{"formula": "Ca2ZnF6", "sg": "P-3m1", "xc": "PET-MAD-S 1.6 (machine-learned potential)", "bulk modulus [GPa]": 100}
{"formula": "Ga2Al2N3P", "sg": "Cmm2", "xc": "M06-2X", "computed direct gap E_g,dir [eV]": 3.639}